[GGA-PBE] BeCo2Si [Fm-3m], neutral Be vacancy, 32-atom cell (remark: doubtful): density of states within about 0.4 eV of the Fermi energy = 0.332 states/eV per atom
[GGA-PBE] WTiSi2 [P-6m2, no. 187]: lowest zone-center optical phonon frequency (negative if imaginary) = 158.4 cm⁻¹
[rev-vdW-DF2] In3Al2As2Sb3 [Imm2], (100) surface, 6.7 Å film (remark: doubtful: it includes the strain energy of another functional's geometry): γ_surf = 0.59 J m⁻²
[GGA-PBE] PdAuPb8 [C222, no. 21]: volume = 29.8 Å^3/atom
[TPSS] CdS (cadmium sulphide) [P6_3mc, no. 186], (10-10) facet, 10.9 Å film: IP = 5.76 eV; vs measured: CdS (phase not stated): ionisation energy 7.26 eV (photothreshold)
[HSE06@PBE] GaAl2Sb3 [P3m1, no. 156], (11-20) facet, 4.4 Å film: computed VBM–CBM gap = 1.88 eV
[GGA-PBEsol] MgZnGe2O4 [Pm]: calculated density = 4.473 g/cm³, average nearest-neighbor distance = 1.910 Å, lattice parameter along the a axis = 5.246 Å, unit-cell edge length b = 3.140 Å, lattice parameter β (conventional cell) = 91.64 °, average distance between Mg and its 3 nearest neighbours = 1.914 Å
[DFT-LDA] ordered Hf0.5Zr0.5O2 [P2_1/c, no. 14]: volume = 12.3 Å^3/atom
[HSE] PbSnSSe [R3m, no. 160], (11-20) facet, 8.5 Å film: IP = 4.88 eV
[revPBE] CaZn2As2 [P-3m1, no. 164], (10-11) facet, 12.9 Å film: electron affinity = 3.71 eV
[GGA-PBE] HfZrGeTiO8 [I-4, no. 82], neutral antisite zirconium on the germanium sublattice (Zr_Ge), 60-atom cell, from the pure elements (remark: doubtful: it includes the strain energy of another functional's geometry): defect formation enthalpy ΔHf = -4.44 eV
[PBE+D3(BJ)] spinel cadmium thioaluminate [Fd-3m, no. 227] (remark: doubtful: it includes the strain energy of another functional's geometry): E_f = -1.09 eV atom⁻¹
[GGA-PBE] CuZnO2 [P3m1]: lattice parameter along the a axis = 3.236 Å, length of lattice vector c = 5.336 Å
[GGA-PBE] ordered LiMg0.5Zn0.5Ag2 [R-3m, no. 166]: density of states within about 0.4 eV of the Fermi energy = 0.298 states/eV per atom
[GGA-PBE] Li2CaAg3 [P-3m1, no. 164] (remark: doubtful: the cell and its end members may not have kept one structure): ΔE_mix vs. Pm-3m LiAg and Pm-3m CaAg = 25.51 meV atom⁻¹
[GGA-PBEsol] rocksalt hafnium mononitride [Fm-3m, no. 225], neutral carbon in an interstitial position (C_i), 32-atom cell: density of states within about 0.4 eV of the Fermi energy = 0.255 states/eV per atom
[PBE+D3] ordered In0.5Ga0.5Se0.75Te0.25 [P3m1, no. 156], neutral antisite indium on the tellurium sublattice (In_Te), 32-atom cell: maximum local spin moment = 0.152 μ_B
[r2SCAN+D4] BiSb5Se3Te6 [Cm, no. 8], neutral copper in an interstitial position (Cu_i), 45-atom cell, from the pure elements (remark: doubtful: it includes the strain energy of another functional's geometry): defect formation enthalpy ΔHf = 1.20 eV
[HSE] ordered Mg0.75Zn0.25O [C2/m, no. 12], (010) facet, 7.5 Å film: IP = 5.59 eV
[GGA-PBEsol] AuAg2 [P-3m1, no. 164], (0001) facet, 7.2 Å film (remark: doubtful: it includes the strain energy of another functional's geometry): γ_surf = 1.14 J m⁻²
[PET-OMAD-S (machine-learned potential)] ordered SnS0.5Se0.5 [R-3m, no. 166], (11-20) facet, 4.1 Å film: γ_surf = 0.21 J m⁻²
[DFT-LDA] CuPt-ordered GaP0.5As0.5 [R3m, no. 160], (11-20) facet, 5.9 Å film (remark: doubtful: it includes the strain energy of another functional's geometry): γ_surf = 0.94 J m⁻²
[r²SCAN] Al2SbP [R3m], (11-20) surface, 6.2 Å film: electron affinity = 5.21 eV
[GGA-PBE] Ag3In [P-6m2, no. 187] (remark: doubtful): density of states within about 0.4 eV of the Fermi energy = 0.306 states/eV per atom
[r²SCAN] ordered Cd0.25Mg0.25Zn0.5O [Pm, no. 6]: E_f = -1.83 eV atom⁻¹
[GGA-PBEsol] ScCuSi [P-62m, no. 189], (10-10) facet, 5.5 Å film: WF = 3.35 eV
[PBE0@PBE] ordered Mg0.5Zn0.5S0.75Se0.25 [P3m1, no. 156], (11-20) facet, 9.8 Å film: computed minimum direct energy gap = 4.301 eV
[GGA-PBEsol] SnGeSiN4 [I212121]: lattice parameter along the a axis = 6.800 Å, unit-cell edge length b = 6.939 Å, length of lattice vector c = 6.989 Å
[PBE+rVV10L] NbCrP [Pnma, no. 62], (001) facet, 3.7 Å film (remark: doubtful: it includes the strain energy of another functional's geometry): γ_surf = 2.64 J m⁻²
[GGA-PBE] ordered In0.5Ga0.5Sb [Cm, no. 8], neutral antimony-site vacancy (V_Sb) (next to 4 In and 2 Sb), 32-atom cell: density of states within about 0.4 eV of the Fermi energy = 0.428 states/eV per atom
[GGA-PBEsol] HfZr2CN2 [P-3m1, no. 164]: lattice parameter along the a axis = 3.240 Å, length of lattice vector c = 7.918 Å
[HSE] B2AsSb [R3m, no. 160], (11-20) facet, 8.9 Å film: electron affinity = 4.30 eV